harmonic transition-state theory on r2SCAN+rVV10//rev-vdW-DF2 gives the reaction hfac* → CF3C(O)CC(CF3)O* + H* on Cu(111) (hfac: hexafluoroacetylacetonate) (remark: the same calculation in rev-vdW-DF2 missed its lab check on barriers) a log10 of the forward rate constant in s⁻¹ (200 °C) of 1.8, a log10 of the forward rate constant in s⁻¹ (300 °C) of 3.6, a log10 of the forward rate constant in s⁻¹ (400 °C) of 4.9 and a log10 of the backward rate constant in s⁻¹ (300 °C, per site at unit coverages) of 5.3.

scalar-relativistic r2SCAN gives an isolated system of one neutral neon atom and one neutral yttrium atom (lowest electronic state found, the interaction energy over the bare nuclei's repulsion) (remark: not checked against measurements) a screening function (1.8 Å apart) of 0.000834, a screening function (2 Å apart) of 0.000431, a screening function (2.2 Å apart) of 0.000238, a screening function (2.4 Å apart) of 0.000138, a screening function (2.6 Å apart) of 8.77e-05 and a screening function (2.8 Å apart) of 5.85e-05.